Calculated properties

formula & space group & case & theory & remark & maximum zone-center phonon frequency (no LO-TO splitting) [cm-1] \\
\hline
Ga2AsSb & P3m1, no. 156 & with the lattice vectors of Al2AsSb & WC & without LO-TO splitting & 250 \\